DFT results

According to r2SCAN+rVV10, a (0 0 1)-oriented surface of Bi8Ni3Y4 in P-4m2 (NSP calculation) has a surface energy of 0.7 J/m2.

According to r²SCAN, a (0 4 1)-oriented surface of RhZn15O16 in Cm has a surface energy of 1.1 J/m2.

According to r²SCAN, the (001) surface of Cu2CdGeTeS3 in Cm has a surface energy of 0.3 J/m2.

According to r²SCAN, a (1 1 1)-oriented surface of Mo3Y2O12 in Pba2 has a surface energy of 0.6 J/m2.

According to r2SCAN+rVV10, a (1 1 1)-oriented surface of InAs2Te in P4/mmm (remark: perhaps lowered by a distortion) has a surface energy of 0.2 J/m2.

According to r²SCAN, a (1 3 2)-oriented surface of Al2InP3 in Imm2 has a surface energy of 0.9 J/m2.

At the r²SCAN level, a (2 0 1)-oriented surface of Hf2ThN4 in Pnma shows a surface energy of 1.7 J/m2.

According to r²SCAN, a (10-11)-oriented surface of AlB2-type Ga2Ca has a surface energy of 0.8 J/m2.

At the r2SCAN+D4 level, a (0001)-oriented surface of Zr2AsTe2 in R-3m shows a surface energy of 0.1 J/m2.

According to r²SCAN, a (1 0 0)-oriented surface of Zn3Sc3O in Fd-3m has a surface energy of 1.6 J/m2.

According to r2SCAN+rVV10, a (1 2 0)-oriented surface of alpha-As4S4 has a surface energy of 0.2 J/m2.

At the r²SCAN level, a (1 0 5)-oriented surface of MoNb2 in I4/mmm shows a surface energy of 2.6 J/m2.

At the r²SCAN level, a (1 1 1)-oriented surface of Cu3Sr2O5 in Cmmm shows a surface energy of 1.0 J/m2.

According to r²SCAN, a (0 1 1)-oriented surface of NaSCN in Pnma has a surface energy of 0.1 J/m2.

According to r²SCAN, the (01-2) surface of Hf14ZrTaO32 in P1 has a surface energy of 1.5 J/m2.

At the r²SCAN level, a (2 1 1)-oriented surface of Al12TiMg16 in I-43m shows a surface energy of 0.8 J/m2.

According to RPBE, a (2 1 1)-oriented surface of InCu in Pnma has a surface energy of 0.5 J/m2.

According to r²SCAN, a (1 0 -1)-oriented surface of NbHf15C8N8 in P1 has a surface energy of 2.6 J/m2.

According to r2SCAN+rVV10, a (1 1 2)-oriented surface of Bi2InSr in P4/nmm has a surface energy of 0.4 J/m2.

According to r2SCAN+rVV10, the (010) surface of MgCd2Te2S in Imm2 has a surface energy of 0.5 J/m2.

According to r2SCAN+rVV10, the (11-1) surface of P4O7 in P21/c has a surface energy of 0.2 J/m2.

At the r²SCAN level, a (2 0 -1)-oriented surface of Zn2Ba3P4 in C2/m shows a surface energy of 0.5 J/m2.

At the r²SCAN level, a (1 0 0)-oriented surface of PbAlO4B in Pnma shows a surface energy of 1.0 J/m2.

According to r2SCAN+rVV10, a (1 1 1)-oriented surface of InCd2CuS4 in I-42m (remark: may be polar) has a surface energy of 0.8 J/m2.

At the r2SCAN+rVV10 level, the (001) surface of Ca3Pd2Ga9 in Immm shows a surface energy of 1.2 J/m2.

According to r²SCAN, a (10-14)-oriented surface of Sc2SbP in R-3m has a surface energy of 0.7 J/m2.

At the r²SCAN level, a (11-23)-oriented surface of Pd3Ca2Ge in R-3m shows a surface energy of 1.1 J/m2.

At the r2SCAN+rVV10 level, a (1 3 -3)-oriented surface of CdMg2Se3 in Cc shows a surface energy of 0.6 J/m2.

According to r²SCAN, the (010) surface of CuCdGaSe3 in Cm has a surface energy of 0.3 J/m2.

According to r²SCAN, a (1 0 -1)-oriented surface of AuCd11Hg12O24 in C2/m has a surface energy of 0.6 J/m2.

According to r²SCAN, a (1 1 1)-oriented surface of Zn7HgCu16Ge8S32 in P-42m (remark: may be polar) has a surface energy of 0.6 J/m2.

At the r2SCAN+rVV10 level, a (10-14)-oriented surface of CuGeAsTe in R3m shows a surface energy of 0.6 J/m2.